Computed values

## (101) Ag3TeSe2 surface (Imm2)
DFT-PBEsol results
remark: perhaps lowered by a distortion
E_surf: 0.24 J/m^2